First-principles data

Compound; Case; Method; Remark; Energy of the crystal that it was cut from relative to the bulk monoclinic (P21/c) phase [meV per cation]
freestanding (001)-oriented tetragonal ZrO₂ (P42/nmc) thin film with a thickness of 6 cation layers; reference cell for hkl: 3.6 × 3.6 × 5.2 Å, adsorbate loading per face: 1 H₂O per 26 Å²; r²SCAN on r²SCAN+rVV10 geometries; not checked against measurements; 79.8